Computed values

Formula, Space group, Case, Method, Remark, Surface energy [J/m²], expt.
Ge5SSe2Te2 (010) surface, "Cm, No. 8", thickness t = 4.0 Å, MACE-MPA-0 (machine-learned potential), -, 0.1, -
ZrHfO4 (100) surface, "P21, No. 4", thickness t = 10.1 Å, PW91, doubtful: it includes the strain energy of another functional's geometry, 1.7, -
beta-tin Si (001) surface, "I41/amd, No. 141", thickness t = 10.5 Å, revPBE, doubtful: it includes the strain energy of another functional's geometry, 0.7, Si (Fd-3m): surface energy 1.23 J/m² ({111} implied)
β-Li2SO4, P21/c, "(001) surface, 8.0 Å film", r2SCAN+D4, doubtful: it includes the strain energy of another functional's geometry, 0.4, -
Ni2PtFe (11-20) surface, "P-6m2, No. 187", thickness t = 7.9 Å, DFT (PBE), -, 1.9, -
zinc-blende GaN, F-43m, "(110) surface, 9.5 Å film", DFT (PBEsol), -, 1.9, -
YF3, P-3m1, "(10-10) surface, 13.6 Å film", DFT (PBEsol), -, 0.4, -
AlCrTiC (10-10) surface, "P-3m1, No. 164", thickness t = 10.3 Å, DFT (PBEsol), doubtful: it includes the strain energy of another functional's geometry, 3.1, -
baddeleyite-type TiO2 (100) surface, -, thickness t = 14.1 Å, rev-vdW-DF2, doubtful: it includes the strain energy of another functional's geometry, 1.4, "TiO2 (rutile, P42/mnm): mean surface energy 2.2 J/m² (calorimetry)"
In2ScN3 (100) surface, "Cmc21, No. 36", thickness t = 5.3 Å, PET-OMat-S (machine-learned potential), -, 1.4, -
InSb (110) surface, -, thickness t = 9.4 Å, DFT (PBEsol), doubtful: it includes the strain energy of another functional's geometry, 0.4, -
Si5CGe4, Imm2, "(100) surface, 7.5 Å film", DFT (PBE), doubtful: it includes the strain energy of another functional's geometry, 1.0, -
ZrOSe, P4/nmm, "(100) surface, 3.6 Å film", DFT (PBEsol), -, 0.5, -
Ge2STe (010) surface, "Cm, No. 8", thickness t = 8.0 Å, PET-OMat-S (machine-learned potential), -, 0.2, -
InN (10-10) surface, -, thickness t = 12.3 Å, DFT-LDA, doubtful: it includes the strain energy of another functional's geometry, 1.5, -
Al2GaP2As (11-20) surface, "P3m1, No. 156", thickness t = 5.9 Å, MACE-MPA-0 (machine-learned potential), -, 0.7, -